Computed values

Mo3Ge4Si2 (C2/m), In substituting for Ge (next to 3 Ge, 5 Mo and 2 Si), 1 in 12 by vdW-DF3-opt2 (remark: doubtful: it includes the strain energy of another functional's geometry) → substitution energy 1.18 eV
Zr2S3Se (Pmn21) by rVV10 → hole mass (harmonic mean over directions) 0.458 m_e, shear modulus (Hill average) 19.74 GPa, Young's modulus (Hill average) 50.23 GPa, Poisson's ratio (Hill average) 0.272